{"compound": "Ca3AsPO8", "space_group": "#160", "method": "r2SCAN meta-GGA", "remark": "doubtful: it includes the strain energy of another functional's geometry", "mixing enthalpy with respect to R-3m Ca3P2O8 and R-3m Ca3As2O8 [meV/atom]": 10.57}